Computed values

Q: What does HISS give for an In DB (neighbors: 2 As, 1 O) near the HfO₂/InAs(001) interface (In-terminated InAs) (0.2 Å into the InAs from interface 1, the upper cation-terminated (001) face of InAs against HfO2, Fermi level at the VBM of InAs, against H2 molecules) (remark: one site in one model; not checked against measurements)?
A: The defect formation energy from the H-passivated site, charge state +1 is -0.76 eV, the defect formation energy from the H-passivated site, charge state 0 is 0.44 eV and the defect formation energy from the H-passivated site, charge state -1 is 1.66 eV.